Computed values

## IrO2 in P42/mnm, C substituting for O, 6.25% C
r2SCAN results
lattice constant a: 4.506 Å
lattice constant c: 3.162 Å
mean distance from the doped site to its 3 nearest neighbours: 1.917 Å
change in volume per atom: 0.857 %

## RuO2 (ruthenium dioxide) in P42/mnm
BLYP+U results
density of states within about 0.4 eV of the Fermi level: 0.687 states/eV per atom

## barium antimonide (Ba5Sb3) in P63/mcm, neutral Ba-site vacancy (VBa) (14-fold site), 32-atom cell
vdW-DF2 results
density of states within about 0.4 eV of the Fermi level: 0.335 states/eV per atom

## strontium palladium zinc silicide (Sr2Pd3ZnSi4) in C222
HISS results
density of states within about 0.4 eV of the Fermi level: 0.316 states/eV per atom